PBEsol on rescaled r2SCAN geometries (VASP) run on silicon carbide (SiC) in No. 186, interstitial lithium at a (0001) single Shockley-type stacking fault, (3,1) in Zhdanov notation,, 4H, Zhdanov symbol read toward the Si-face, q = +1, referenced to its lowest-energy site in bulk on the low-energy side of the polar stacking fault (remark: not checked against measurements; uncertain by about 0.005 eV from the potential step across the fault) finished: relative defect energy ΔE at a site neighbouring 4 C, 2.2 Å from the fault mid-plane on the anion-face side = 0.013 eV
HSE06 on r2SCAN geometries (VASP) run on germanium (Ge) in No. 194, substitutional aluminum atom occupying the germanium site at the (0001) stacking fault of type I3 (T2), net charge -1, measured from its energy on the bulk site (remark: not checked against measurements) finished: site energy ΔE in a hexagonal (ABA) stacking environment, 1.2 Å from the central plane of the planar defect = 0.006 eV, segregation energy in a cubic-stacked layer 2.1 Å from the fault centre = 0.004 eV, site energy ΔE in a hexagonal (ABA) stacking environment, 5.3 Å from the central plane of the planar defect = 0.002 eV
PBEsol on rescaled r2SCAN geometries (VASP) run on silicon (Si) in No. 227, C_Si at the (111) intrinsic stacking fault, net charge 0, measured from its energy on the bulk site (remark: not checked against measurements) finished: site energy ΔE in a hexagonal (ABA) stacking environment, 0.4 Å from the central plane of the planar defect = 0.040 eV, site energy ΔE in a hexagonal (ABA) stacking environment, 2.8 Å from the central plane of the planar defect = 0.059 eV, segregation energy in a cubic-stacked layer 3.6 Å from the fault centre = -0.001 eV
HSE06 on r2SCAN geometries (VASP) run on gallium arsenide (GaAs) in No. 216, Sn substituting for Ga at the (110) antiphase boundary, after in-plane rigid-body translation from the ideal structure, charge state +1, relative to the same site in the bulk (remark: not checked against measurements) finished: relative energy of the site adjacent to 1 Ga and 3 As atoms at a distance of 0.9 Å from the middle of the fault = -0.274 eV, site energy at 3.0 Å from the fault center with 4 As neighbors = -0.001 eV
PBEsol on rescaled r2SCAN geometries (VASP) run on gallium phosphide (GaP) in No. 216, magnesium on a gallium site at a coherent twin boundary (CTB) on (111), polar rotation twin boundary, defect charge -1, with respect to the same defect in the bulk on the lower-energy side (remark: not checked against measurements; uncertain by about 0.005 eV from the potential step across the fault) finished: segregation energy E_seg (negative if favourable) in locally hexagonal stacking, 1.2 Å from the fault centre on the anion-face side = -0.019 eV, site energy ΔE in a cubic stacking environment, 2.0 Å from the centre of the planar defect towards the cation-terminated face = -0.016 eV